Relaxed structures from a DFT study of these cases:
- interstitial Ar in Ni2Si (Pnma)
- a neutral Ni vacancy in Ni2Si (Pnma); the lowest of the inequivalent Ni sites
- Ar trapped at a vacancy of Ni in Ni2Si (Pnma); the lowest of the inequivalent Ni sites
- a neutral Si vacancy in Ni2Si (Pnma)
- Ar trapped at a vacancy of Si in Ni2Si (Pnma)
- Ar migration by the interstitial mechanism in Ni2Si (Pnma); at rest Ar takes a site of Si and pushes that atom out

They can include metastable forms, forms that only their symmetry keeps from distorting, and reference structures, such as a clean host or a free molecule. Many lattices were held, and may come from another functional. Learned potentials proposed many of the starting structures, and made any amorphous part.

A supercell (1 Ar, 64 Ni and 32 Si atoms), relaxed in r2SCAN:
97
Lattice="0 7.394 7.0094 0 -7.394 7.0094 9.878 0 -7.0094" pbc="T T T"
Ni 9.014 0.929 -3.743
Ni 5.76 -0.941 -3.057
Si 8.46 -0.958 -2.677
Si 8.459 2.809 -2.676
Ni 7.192 -2.781 -2.093
Ni 7.218 0.925 -2.008
Ni 4.716 0.926 -1.48
Ni 9.691 -2.753 -1.427
Ni 9.673 0.925 -1.39
Ni 9.691 4.604 -1.427
Si 5.974 -0.934 -0.824
Si 5.974 2.784 -0.826
Ni 8.179 -4.501 -0.527
Ni 3.311 -0.925 -0.459
Ni 8.237 -0.941 -0.427
Ni 8.237 2.791 -0.426
Ni 6.552 0.925 0.315
Ni 6.543 -2.734 0.439
Ni 6.54 4.584 0.439
Ni 1.714 0.924 0.478
Si 8.825 0.925 0.742
Si 3.897 -2.758 0.778
Si 8.766 -2.767 0.827
Si 3.931 0.926 0.764
Si 8.762 4.614 0.828
Ar 8.961 -6.49 0.975
Ni 5.131 -0.955 1.404
Ni 5.13 2.806 1.402
Ni 0.294 -1.124 1.468
Ni 5.104 -4.52 1.551
Ni 2.697 -0.908 2.027
Ni 7.62 -0.885 2.025
Ni 7.621 2.736 2.027
Ni 2.695 2.759 2.026
Ni 7.555 -4.477 2.139
Ni 7.552 6.321 2.142
Si 5.963 0.926 2.391
Si 1.474 -2.746 2.678
Si 6.316 -2.688 2.743
Si 6.313 4.536 2.744
Si 6.503 -6.469 2.85
Si 1.483 0.926 2.78
Ni 9.615 0.926 2.759
Ni 9.093 -2.782 3.089
Ni 4.056 -2.739 3.085
Ni 3.92 0.926 3.146
Ni 4.056 4.589 3.084
Ni 9.097 4.631 3.09
Ni 7.579 0.925 3.682
Ni 0.959 -4.598 3.9
Ni 0.857 -0.914 3.934
Ni 0.857 2.766 3.937
Ni 5.759 -4.603 3.95
Ni 5.786 -0.829 3.971
Ni 5.785 2.679 3.971
Si 8.558 -0.97 4.222
Si 8.56 2.82 4.224
Si 3.489 -4.628 4.268
Si 3.492 -0.924 4.332
Si 3.49 2.776 4.332
Si 3.489 6.48 4.267
Ni 2.267 -2.756 4.941
Ni 7.191 -2.766 4.915
Ni 2.267 4.61 4.938
Ni 2.248 -6.469 5.074
Ni 2.235 0.926 5.053
Ni 9.558 0.924 5.292
Ni 4.722 -2.787 5.524
Ni 4.723 4.637 5.523
Ni 4.746 0.926 5.584
Si 7.171 0.925 5.702
Si 0.988 -4.667 6.208
Si 1.054 -0.914 6.216
Si 1.053 2.764 6.217
Si 0.998 6.513 6.202
Si 5.839 -1.007 6.341
Si 5.843 2.859 6.339
Ni 8.171 -1.049 6.477
Ni 3.307 -4.618 6.55
Ni 3.326 -0.921 6.596
Ni 3.327 2.772 6.596
Ni 1.684 -2.785 7.369
Ni 1.689 4.632 7.367
Ni 1.542 0.925 7.54
Ni 6.162 0.927 7.649
Si 3.895 -2.785 7.787
Si 3.832 0.925 7.824
Ni 0.234 -1.05 8.403
Ni 0.236 2.9 8.404
Ni 0.286 -4.432 8.483
Ni 5.103 -1.021 8.562
Ni 2.694 -0.983 9.024
Ni 2.695 2.831 9.025
Si 1.47 -2.799 9.686
Si 1.865 0.925 9.843
Ni 4.195 0.926 10.067
Ni 0.955 -0.945 10.906

A supercell (1 Ar, 64 Ni and 32 Si atoms), relaxed in r2SCAN:
97
Lattice="0 7.394 7.0094 0 -7.394 7.0094 9.878 0 -7.0094" pbc="T T T"
Ni 9.047 0.899 -3.892
Ni 5.829 -0.963 -3.073
Si 8.428 -0.963 -2.718
Si 8.569 2.749 -2.719
Ni 7.199 -2.848 -2.068
Ni 7.258 0.932 -2.07
Ni 9.639 -2.744 -1.477
Ni 9.705 0.935 -1.454
Ni 9.722 4.586 -1.509
Ni 4.737 0.948 -1.413
Si 6.096 -0.918 -0.873
Si 6.169 2.771 -0.884
Ni 3.225 -0.903 -0.463
Ni 8.31 -4.554 -0.363
Ni 8.331 -0.917 -0.422
Ni 8.386 2.769 -0.422
Ni 6.678 0.931 0.285
Ni 6.645 -2.729 0.427
Ni 1.513 0.92 0.435
Ni 6.799 4.504 0.502
Si 3.813 -2.728 0.812
Si 8.876 -2.727 0.839
Si 3.783 0.932 0.778
Si 8.905 0.919 0.789
Si 8.977 4.602 0.814
Si 8.763 -6.472 0.89
Ni 5.127 -0.923 1.194
Ni 5.111 2.842 1.218
Ni 5.084 -4.46 1.513
Ni 0.219 -0.9 1.529
Ni 2.672 -0.926 2.016
Ni 7.617 -0.868 2.035
Ni 2.661 2.794 2.048
Ni 7.621 6.463 2.026
Ni 7.598 -4.575 2.131
Ni 7.623 2.642 2.057
Si 5.89 0.986 2.281
Si 1.433 -2.75 2.728
Si 6.283 -2.726 2.668
Si 1.445 0.92 2.733
Si 6.375 4.582 2.685
Si 6.445 -6.488 2.846
Ni 9.423 0.92 2.948
Ni 4.021 -2.762 3.134
Ni 9.138 -2.775 3.053
Ni 3.858 0.966 3.127
Ni 4.091 4.609 3.106
Ni 9.027 4.594 3.082
Ni 5.566 -0.818 3.607
Ni 7.31 0.854 3.821
Ni 5.733 -4.615 3.912
Ni 5.731 2.76 3.861
Ni 0.914 -4.61 3.953
Ni 0.851 -0.908 3.957
Ni 0.938 2.768 3.953
Si 8.565 -0.95 4.22
Si 3.452 -4.651 4.31
Si 3.377 -0.93 4.3
Si 8.484 2.742 4.261
Si 3.551 6.487 4.292
Si 3.498 2.809 4.363
Ni 7.31 -2.902 4.773
Ni 2.265 -6.495 5.019
Ni 2.192 -2.765 4.995
Ni 2.292 4.64 4.992
Ni 2.269 0.94 5.053
Ni 9.634 0.958 5.465
Ni 4.809 1.065 5.525
Ni 4.554 -3.129 5.632
Ni 4.726 4.7 5.59
Si 7.388 0.939 5.874
Ar 5.877 -1.292 5.998
Si 0.886 -4.618 6.244
Si 0.972 -0.918 6.244
Si 1.054 2.769 6.244
Si 0.981 6.481 6.216
Si 5.908 2.906 6.267
Ni 3.091 -4.682 6.605
Ni 3.185 -0.938 6.587
Ni 8.535 -0.949 6.583
Ni 3.32 2.793 6.63
Ni 1.525 -2.797 7.446
Ni 1.576 4.648 7.432
Ni 1.627 0.933 7.489
Ni 6.302 1.086 7.684
Si 3.769 -2.762 7.838
Si 3.944 0.882 7.766
Ni 0.178 -4.652 8.523
Ni 0.262 -0.945 8.49
Ni 0.264 2.794 8.488
Ni 5.111 -0.981 8.626
Ni 2.719 -0.944 9.063
Ni 2.689 2.828 9.064
Si 1.502 -2.776 9.744
Si 1.704 0.938 9.779
Ni 4.125 0.943 10.084
Ni 0.956 -0.929 10.944

A supercell (1 Ar, 63 Ni and 32 Si atoms), relaxed in r2SCAN:
96
Lattice="0 7.394 7.0094 0 -7.394 7.0094 9.878 0 -7.0094" pbc="T T T"
Ni 9.038 0.973 -3.953
Ni 5.746 -0.924 -3.072
Si 8.525 -0.925 -2.741
Si 8.41 2.776 -2.71
Ni 7.205 -2.727 -2.073
Ni 7.206 0.877 -2.073
Ni 9.685 -2.785 -1.48
Ni 4.734 0.909 -1.471
Ni 9.685 0.936 -1.482
Ni 9.653 4.695 -1.352
Si 5.996 -0.925 -0.802
Si 5.925 2.747 -0.795
Ni 8.191 -4.546 -0.465
Ni 8.191 2.696 -0.465
Ni 3.395 -0.923 -0.399
Ni 8.281 -0.925 -0.442
Ni 6.569 -2.764 0.419
Ni 1.76 0.944 0.399
Ni 6.571 0.914 0.418
Ni 6.394 4.621 0.425
Si 8.591 -6.363 0.742
Si 8.59 4.514 0.743
Si 3.966 -2.764 0.815
Si 8.863 -2.787 0.805
Si 3.966 0.916 0.816
Si 8.865 0.937 0.804
Ar 0.303 -0.923 1.406
Ni 5.141 -4.611 1.473
Ni 5.215 -0.924 1.464
Ni 5.142 2.763 1.474
Ni 7.607 -4.595 2.047
Ni 7.607 2.746 2.049
Ni 2.691 2.832 2.035
Ni 2.825 -0.925 2.149
Ni 7.645 -0.925 2.056
Ni 7.51 6.468 2.056
Si 6.373 -6.464 2.724
Si 6.396 -2.761 2.716
Si 6.396 0.911 2.716
Si 6.372 4.615 2.724
Si 1.585 -2.879 2.814
Si 1.587 1.03 2.815
Ni 4.126 -2.794 3.104
Ni 9.003 -2.774 3.108
Ni 4.126 0.945 3.105
Ni 9.002 0.924 3.108
Ni 4.096 4.631 3.073
Ni 9.039 4.572 3.057
Ni 0.796 -4.661 3.939
Ni 5.811 -4.626 3.93
Ni 5.816 -0.925 3.946
Ni 0.797 2.812 3.939
Ni 5.81 2.777 3.93
Ni 0.96 -0.924 3.963
Si 3.532 -4.631 4.295
Si 3.537 -0.925 4.347
Si 8.432 -0.925 4.346
Si 3.532 2.782 4.295
Si 8.41 2.768 4.299
Si 3.481 6.47 4.286
Ni 2.248 -6.447 4.891
Ni 2.248 4.599 4.892
Ni 2.28 -2.805 5.007
Ni 7.184 -2.79 4.992
Ni 7.183 0.94 4.99
Ni 2.28 0.956 5.009
Ni 4.711 -2.786 5.546
Ni 4.711 0.938 5.547
Ni 4.732 4.636 5.538
Ni 9.652 0.851 5.656
Si 1.255 6.47 5.954
Si 1.051 -4.662 6.202
Si 1.002 -0.925 6.234
Si 5.819 -0.924 6.23
Si 1.05 2.813 6.203
Si 5.925 2.798 6.214
Ni 3.36 -4.623 6.577
Ni 3.275 -0.924 6.602
Ni 8.036 -0.924 6.585
Ni 3.358 2.775 6.576
Ni 1.586 -2.803 7.42
Ni 6.395 0.924 7.435
Ni 1.585 0.954 7.42
Ni 1.76 4.602 7.409
Si 3.873 -2.774 7.802
Si 3.872 0.926 7.803
Ni 0.207 -4.718 8.42
Ni 0.187 -0.926 8.426
Ni 0.207 2.869 8.42
Ni 5.065 -0.923 8.502
Ni 2.691 2.713 9.045
Ni 2.637 -0.923 9.053
Si 1.376 -2.787 9.67
Si 1.375 0.938 9.67
Ni 4.097 0.915 10.084
Ni 0.802 -0.924 10.823

A supercell (1 Ar, 63 Ni and 32 Si atoms), relaxed in r2SCAN:
96
Lattice="0 7.394 7.0094 0 -7.394 7.0094 9.878 0 -7.0094" pbc="T T T"
Ni 8.973 0.903 -3.913
Ni 5.786 -0.933 -3.08
Si 8.043 2.771 -2.784
Si 8.476 -0.923 -2.65
Ni 7.21 -2.768 -2.049
Ni 7.188 0.859 -2.02
Ni 4.736 0.945 -1.485
Ni 9.685 -2.748 -1.432
Ni 9.631 0.798 -1.289
Ni 9.63 4.748 -1.284
Si 5.928 -0.936 -0.79
Si 5.975 2.771 -0.809
Ni 8.301 -4.622 -0.453
Ni 8.166 -0.981 -0.376
Ni 3.402 -0.908 -0.439
Ni 8.284 2.772 -0.432
Ni 6.553 -2.785 0.434
Ni 1.674 0.917 0.351
Ni 6.524 0.926 0.417
Ni 6.523 4.617 0.417
Si 8.844 -6.451 0.817
Si 3.922 -2.795 0.757
Si 8.845 -2.794 0.816
Si 3.94 0.936 0.781
Si 8.773 0.915 0.852
Si 8.772 4.63 0.854
Ni 5.14 -4.622 1.412
Ni 0.205 -0.929 1.38
Ni 5.149 -0.93 1.466
Ni 5.158 2.772 1.47
Ni 7.638 -4.622 1.98
Ni 2.701 -0.995 2.002
Ni 2.711 2.772 2.011
Ni 7.599 -0.904 2.071
Ni 7.6 2.771 2.065
Ni 7.6 6.448 2.073
Si 1.471 0.825 2.563
Si 6.391 -6.469 2.717
Si 1.405 -2.763 2.714
Si 6.391 -2.775 2.718
Si 6.36 0.917 2.704
Si 6.36 4.627 2.704
Ni 4.106 -2.8 3.045
Ni 8.969 -2.751 3.095
Ni 4.07 0.916 3.065
Ni 9.022 0.89 3.12
Ni 4.069 4.63 3.065
Ni 9.024 4.654 3.122
Ni 5.736 -4.623 3.9
Ni 0.837 -0.886 3.891
Ni 5.785 -0.918 3.929
Ni 5.875 2.772 3.923
Ni 0.885 -4.621 3.989
Ar 0.821 2.784 4.234
Si 3.463 -4.622 4.279
Si 3.536 -0.953 4.259
Si 3.671 2.772 4.319
Si 8.464 2.772 4.288
Si 3.537 6.499 4.26
Si 8.475 -0.927 4.36
Ni 2.274 -6.499 4.913
Ni 2.276 -2.744 4.915
Ni 2.333 0.821 4.931
Ni 2.336 4.727 4.934
Ni 7.188 -2.71 4.99
Ni 7.21 0.918 4.962
Ni 4.737 -2.796 5.525
Ni 9.685 0.897 5.576
Ni 4.747 0.966 5.552
Ni 4.749 4.578 5.552
Si 1.039 -4.623 6.221
Si 1.127 -0.927 6.16
Si 5.928 -0.914 6.219
Si 6.033 2.772 6.208
Si 1.128 6.472 6.161
Ni 3.19 2.772 6.537
Ni 3.331 -4.622 6.554
Ni 3.401 -0.943 6.569
Ni 8.165 -0.869 6.635
Si 0.802 2.771 6.678
Ni 1.673 -2.767 7.359
Ni 1.662 0.894 7.434
Ni 6.552 0.934 7.443
Ni 1.661 4.649 7.435
Si 3.94 -2.786 7.79
Si 3.923 0.944 7.766
Ni 0.278 -4.623 8.449
Ni 0.205 -0.92 8.388
Ni 5.149 -0.921 8.475
Ni 0.118 2.773 8.727
Ni 2.702 -0.852 9.011
Ni 2.647 2.773 9.038
Si 1.474 -2.671 9.569
Si 1.403 0.914 9.722
Ni 4.106 0.95 10.054
Ni 0.835 -0.964 10.9

A supercell (1 Ar, 64 Ni and 31 Si atoms), relaxed in r2SCAN:
96
Lattice="0 7.394 7.0094 0 -7.394 7.0094 9.878 0 -7.0094" pbc="T T T"
Ni 9.006 0.943 -3.91
Ni 5.748 -0.923 -3.077
Si 8.479 -0.923 -2.706
Si 8.408 2.775 -2.688
Ni 7.195 -2.743 -2.052
Ni 7.196 0.897 -2.051
Ni 4.742 0.974 -1.507
Ni 9.576 4.454 -1.48
Ni 9.661 -2.769 -1.418
Ni 9.661 0.922 -1.419
Si 5.945 -0.924 -0.803
Si 5.947 2.78 -0.788
Ni 3.606 -0.923 -0.453
Ni 8.186 -4.591 -0.396
Ni 8.211 -0.923 -0.435
Ni 8.185 2.743 -0.396
Ni 6.536 -2.767 0.42
Ni 6.536 0.92 0.42
Ni 6.556 4.614 0.435
Ni 1.666 1.079 0.499
Si 8.854 -6.478 0.795
Si 3.919 -2.777 0.79
Si 8.802 -2.755 0.804
Si 3.917 0.93 0.791
Si 8.802 0.908 0.804
Si 8.852 4.629 0.796
Ni 5.153 -4.616 1.463
Ni 5.171 -0.924 1.487
Ni 5.153 2.769 1.463
Ni 0.143 -0.924 1.665
Ni 2.693 -0.924 2.037
Ni 7.614 -4.612 2.065
Ni 7.627 -0.924 2.069
Ni 2.689 2.789 2.092
Ni 7.614 2.765 2.066
Ni 7.604 6.469 2.081
Si 6.386 -6.471 2.719
Si 1.418 -2.761 2.722
Si 6.378 -2.762 2.709
Si 1.417 0.914 2.719
Si 6.379 0.914 2.709
Si 6.385 4.624 2.719
Ni 4.109 -2.762 3.072
Ni 9.023 -2.767 3.082
Ni 4.11 0.914 3.073
Ni 9.023 0.92 3.082
Ni 4.126 4.631 3.051
Ni 9.008 4.603 3.101
Ni 0.795 -4.597 3.903
Ni 5.828 -4.616 3.93
Ni 5.755 -0.923 3.938
Ni 0.794 2.75 3.902
Ni 5.829 2.768 3.93
Ni 0.875 -0.923 3.976
Si 3.572 -4.598 4.286
Si 3.483 -0.924 4.291
Si 8.477 -0.924 4.326
Si 3.573 2.75 4.286
Si 8.408 2.771 4.323
Si 3.45 6.47 4.254
Ni 2.293 -6.346 4.859
Ni 2.264 -2.791 4.945
Ni 2.264 0.945 4.944
Ni 2.293 4.496 4.859
Ni 7.165 -2.741 4.959
Ni 7.166 0.894 4.959
Ni 9.578 1.092 5.53
Ni 4.742 4.572 5.503
Ni 4.72 -2.775 5.552
Ni 4.721 0.927 5.553
Si 1.079 -4.601 6.175
Si 1.068 -0.924 6.217
Si 5.935 -0.924 6.22
Si 1.079 2.754 6.174
Si 5.948 2.766 6.222
Ar 1.088 6.465 6.258
Ni 3.343 -4.61 6.584
Ni 3.338 -0.923 6.574
Ni 8.162 -0.924 6.602
Ni 3.343 2.761 6.584
Ni 1.651 -2.776 7.423
Ni 1.651 0.928 7.423
Ni 6.557 0.932 7.445
Ni 1.667 4.468 7.512
Si 3.915 -2.771 7.802
Si 3.915 0.924 7.803
Ni 0.184 -4.577 8.441
Ni 0.206 -0.924 8.387
Ni 0.184 2.73 8.441
Ni 5.161 -0.924 8.459
Ni 2.688 -0.923 9.016
Ni 2.689 2.758 9.101
Si 1.41 -2.789 9.688
Si 1.41 0.942 9.688
Ni 4.127 0.915 10.061
Ni 0.861 -0.923 10.798
